At the ωB97X-D3(BJ) level, the gas-phase oxidative addition Ru(cymene) + PH3 → RuH(cymene)(PH2) (cymene: p-cymene) shows a P-H distance (broken bond, in the product) of 2.35 Å, a P-H Mayer bond order (broken bond, in the product) of 0.12, a Ru-P distance (new bond in the product) of 2.14 Å, a Ru-P Mayer bond order (new bond in the product) of 1.46, a Ru-H distance (new bond in the product) of 1.61 Å and a Ru-H Mayer bond order (new bond in the product) of 0.82. According to ωB97X-D3(BJ), the transition state of the gas-phase oxidative addition PtCl2(CO)2 + PH3 → PtH(PH2)Cl2(CO)2 (singlet path) has a P-H distance (breaking bond) of 1.63 Å, a P-H Mayer bond order (breaking bond) of 0.62, a Pt-P distance (forming bond) of 2.52 Å, a Pt-P Mayer bond order (forming bond) of 0.43, a Pt-H distance (forming bond) of 1.74 Å and a Pt-H Mayer bond order (forming bond) of 0.34.